DFT results

Crystal; Symmetry; Theory; Onset of opposite-spin states below the top of the valence band [eV]; Opposite-spin CBM relative to the overall CBM [eV]
C₁₀H₁₂CoN₂O₈S₂; C2/c, #15; r2SCAN+rVV10; 0.60; 0.62
C₁₃H₁₃Cl₂CuN₃OS; P1̄, #2; r2SCAN+rVV10; 0.01; 1.68
Ce₂NpO₆; P3̄m1, #164; r2SCAN+U; 1.45; 0.04
CrRuF₆; R3̄, #148; r2SCAN+U; 0.45; 0.97
Ba₃YFe₂O₉; P3m1, #156; r2SCAN+U; 0.54; 0.48
Gd5Y11O24; P1; r2SCAN meta-GGA; 0.08; 0.02
NaLiNbBr₆; P3̄1c, #163; r2SCAN+rVV10; 1.76; 0.47
MnHfV₂O₆; P1, #1; r2SCAN+U; 0.77; 1.08